Calculated properties

PET-OMat-S (machine-learned potential) predicts that tetragonal AgCu2SbTe4 (space group I-42m) has a lowest q = 0 optical phonon frequency ν_opt (minus sign if imaginary) of 39.48 cm⁻¹.
WC predicts that LaAuGa6 (space group P4/mmm) has a cell volume per atom of 19.6 Å³ per atom.
r2SCAN+rVV10+SOC gives Ta2AgGa5 (space group P4/mmm) (remark: doubtful: it includes the strain energy of another functional's geometry) a ΔEf of -0.01 eV/atom.
PET-OMat-S (machine-learned potential) predicts that tetragonal LiBa2NS (space group P4/mmm) (remark: without LO-TO splitting) has an ω_max(Γ) of 498 cm⁻¹.